Computed values

[r2SCAN+rVV10] CaLa5Se6 (C2/m, #12): modulus of elasticity in shear = 36.3 GPa, Young's modulus = 93.3 GPa, Poisson's ratio = 0.28, crystal density = 6.04 g/cm³, hydrostatic bulk modulus = 71.7 GPa, universal anisotropy index A^U = 2.6